Hg2Zn3Se2Te3 (space group R3m), (11-20) surface, 6.5 Å film by DFT (r2SCAN) -> E_vac − E_CBM 4.08 eV
LaCu2F6 (space group C2/m), (110) surface, film thickness 3.7 Å by HISS (remark: doubtful: this k-mesh is coarse for a metal) -> E_vac − E_CBM 4.42 eV
ordered Mg0.5Zn0.5S (space group Pmc2_1), (010) surface, film thickness 13.5 Å by hybrid DFT (HSE06) -> E_vac − E_CBM 2.92 eV
MgZnSi2O6 (space group C2/c), (001) surface, film thickness 5.0 Å by N12 -> E_vac − E_CBM 2.77 eV
TaRuO4 (space group I4_1md), (110) surface, film thickness 9.6 Å by DFT (r2SCAN) -> E_vac − E_CBM 6.24 eV
CsTbS2 (space group R-3m), (11-20) surface, film thickness 8.1 Å by DFT (PBEsol) -> E_vac − E_CBM 3.16 eV
CsLiCdO2 (space group P-1), (010) surface, 5.6 Å film by DFT (PBEsol) -> E_vac − E_CBM 2.27 eV
Ba2CdB2O6 (space group C2/m), (100) surface, film thickness 8.5 Å by HSE03 -> E_vac − E_CBM 1.13 eV
Ge3N4 (germanium nitride), (0001)-cut slab, approximately 8 Å thick, with Sb on the outermost N sites by DFT (r2SCAN) -> E_vac − E_CBM 4.47 eV
YAuO (space group P4/nmm), (100) surface, film thickness 3.8 Å by hybrid DFT (HSE06) -> E_vac − E_CBM 3.18 eV
ordered Rb0.8K0.2F (space group I4/mmm), (100) surface, film thickness 7.9 Å by hybrid DFT (HSE06) -> E_vac − E_CBM 0.67 eV
ZrTe (zirconium monotelluride), atomically thin sheet by hybrid DFT (HSE06) (remark: doubtful) -> E_vac − E_CBM 3.63 eV
KIrF6, (11-20) film, about 8 Å thick (on the ordered crystal's own axes), with Br for the outermost F by DFT (LDA) -> E_vac − E_CBM 5.79 eV
InAsS3, Ti_As defect in a sheet, 1-in-4 replacement by hybrid DFT (HSE06) (remark: doubtful) -> E_vac − E_CBM 4.88 eV
Mn2CuAs2O8 (space group P-1), (001) surface, 18.5 Å film by HSE12 -> E_vac − E_CBM 3.93 eV
ScAgP2Se6 (space group P-31c), atomically thin sheet, number of layers: 2 by HSE06+D3 -> E_vac − E_CBM 3.69 eV